First-principles data

crystal & system & method & remark & adsorption energy (negative if bound) [eV] \\
\hline
InCl3 on NH-terminated TiN(111), with 1 ML NH in the next-layer N sites & associative (non-dissociative) adsorption at 1.08 nm⁻² & rev-vdW-DF2 & not checked against measurements; an idealized termination; counts from the monomer, though the vapour can be largely dimers & -1.57 \\
WF6 adsorbed on α-cristobalite SiO2(101) with 4.9 Si-CH3 per nm² & associative (non-dissociative) adsorption at 0.61 nm⁻² & ωB97M-V//r2SCAN+rVV10 & not checked against measurements; at best metastable, as a reacted form is lower in r2SCAN+rVV10 & -0.26 \\